Calculated properties

B1WC run on SnC2N4 in No. 224 finished: mean atomic volume = 27.4 Å3/atom